With r2SCAN+rVV10, we obtain for C12H9N3O2S (P-1) an electron mass (at 3° from b) of 1.5 m_e and an electron mass (at 14° from a) of 26 m_e.
Calculations on trigonal BiSnSe (P3m1, no. 156) with r2SCAN+rVV10 yield an electron mass (in the ab plane) of 0.23 m_e and an electron mass (along c) of 0.10 m_e.
Calculations on triclinic Ba₁₁Nb₆S₂₈ (P1, no. 1) with r2SCAN+rVV10 yield an electron mass (at 4° from a) of 0.60 m_e, an electron mass (at 3° from b) of 0.83 m_e and an electron mass (at 2° from the normal to the ab plane) of 2.2 m_e.
With r2SCAN+rVV10, we obtain for monoclinic CsNbCl₆ (C2/c, no. 15) an electron mass (along b) of 4.4 m_e, an electron mass (at 3° from c) of 5.1 m_e and an electron mass (at 3° from the normal to the bc plane) of 7.0 m_e.
Calculations on triclinic C₂₂H₂₄Er₂O₁₆ (P-1, no. 2) with r2SCAN+rVV10 yield an electron mass (at 30° from [101]) of 14 m_e and an electron mass (at 5° from [10−1]) of 28 m_e.
Calculations on CsPaOBr4 (C2/m) with r2SCAN+rVV10 yield an electron mass (along b) of 13 m_e.
Calculations on orthorhombic BaH₂P₂O₆·2H₂O (C222₁, no. 20) with r²SCAN yield an electron mass (along b) of 0.73 m_e, an electron mass (along c) of 1.0 m_e and an electron mass (along a) of 1.3 m_e.
Calculations on CsAgBiBr6 (C2) with r2SCAN+rVV10 yield an electron mass (along b) of 6.5 m_e and an electron mass (along a) of 27 m_e.